intermetallic La3Zn2Cd4 (space group #12) by SevenNet-0 (machine-learned potential) (remark: without LO-TO splitting) => highest-frequency Γ mode without LO–TO splitting 120 cm-1
RbK2Cu3As2 (rubidium potassium copper arsenide) (space group #166) by PET-MAD-S 1.6 (machine-learned potential) (remark: without LO-TO splitting) => highest-frequency Γ mode without LO–TO splitting 282 cm-1
intermetallic Rh3Ni3Cu (space group #8) by SevenNet-l3i5 (machine-learned potential) (remark: without LO-TO splitting) => highest-frequency Γ mode without LO–TO splitting 252 cm-1
Pb2SbTaO6 (space group #148), at 6 gigapascals by GGA-PBEsol (remark: without LO-TO splitting) => highest-frequency Γ mode without LO–TO splitting 762 cm-1